Computed values

- Pb₄SrSe₅ in Immm: PET-OMAD-S (machine-learned potential) ΔHf -0.84 eV/atom
- MoScC₂ in P6₃/mmc: PET-MAD-S 1.6 (machine-learned potential) ΔHf -0.56 eV/atom